{"formula": "GeSi3", "sg": "P-4m2", "case": "Rh on Ge's site, an ordered alloy", "xc": "DFT-r2SCAN", "distance from the Rh atom to its nearest neighbour, Si (charge +1) [Å]": 2.32, "displacement of the Rh atom from the lattice site (charge +1) [Å]": 0.06, "distance from the Rh atom to its nearest neighbour, Si (charge 0) [Å]": 2.31, "displacement of the Rh atom from the lattice site (charge 0) [Å]": 0.07, "distance from the Rh atom to its nearest neighbour, Si (charge -1) [Å]": 2.29, "displacement of the Rh atom from the lattice site (charge -1) [Å]": 0.07}